Computed values

When InAu3Sn (Pmmn) is calculated with GAM (remark: doubtful: it includes the strain energy of another functional's geometry), the formation energy from the elements is 0.06 eV atom⁻¹. When the (10-10) surface of Mg4NiAu2 (R-3m) (6.4 Å film) is calculated with LDA, the theoretical bandgap energy is 0.00 eV. We ran LDA on a neutral sulfur antisite on the selenium site (3-fold site) in a sheet of Sb6S4Se2Te3 (30-atom cell, from the pure elements) (remark: doubtful: it includes the strain energy of another functional's geometry) and found that its ΔEf is -0.07 eV. We ran PBEsol on niobium on the zirconium site in ScZrF6 (Fm-3m) (1 in 4) and found that its DOS within ~0.4 eV of EF is 0.590 states/eV per atom. When tin on the aluminum site (site 1 of 2) in MnGaAl (Amm2) (1 in 12) is calculated with HSE06 (remark: doubtful: the cells may be in different spin or electronic states, so their differences needn't come from the stated change), the DOS within ~0.4 eV of EF is 0.333 states/eV per atom, the electron spin polarization in an energy window around EF is -17.41 %, the net spin magnetic moment per cell is 28 μB and the maximum local spin moment is 3.045 μB. When the (100) surface of CaZn2GaSi (I-4m2) (8.0 Å film) is calculated with PET-OMat-S (machine-learned potential), the specific surface energy is 0.65 J m⁻². When ordered Hg0.25Zn0.75Te (Cm) is calculated with BEEF-vdW, the conduction-band effective mass is 0.05 m0. We ran r²SCAN+rVV10 on Bi substituting for Se in CoSeBr (P-1) (1 in 12) and found that its cell length a is 3.453 Å, its b-axis lattice constant is 6.196 Å, its lattice parameter c is 6.250 Å, its mean dopant-site bond length (CN = 3) is 2.552 Å and its atomic volume change ΔΩ/Ω0 is 1.195 %. When platinum on the iridium site (next to 6 Hf, 4 Ir and 2 Mg) in MgHf5Ir6 (C2/m) (1 in 12) is calculated with SCAN+rVV10, the substitution energy E_sub is -0.13 eV. We ran HSE06 on SrSiV2O8 (P-3) and found that its theoretical largest eigenvalue gap in the neighborhood of the Fermi level is 4.507 eV and its theoretical energy of the lowest unoccupied state relative to the highest occupied state is 4.507 eV. When gold on the cadmium site in ordered Cd0.5Hg0.5Te (I-42d) (1 in 8) is calculated with r²SCAN, the substitution energy E_sub is 1.47 eV. We ran HSE06 on the (100) surface of La2Sc2Sb2P (I4/mmm) (12.0 Å film) and found that its WF is 3.19 eV.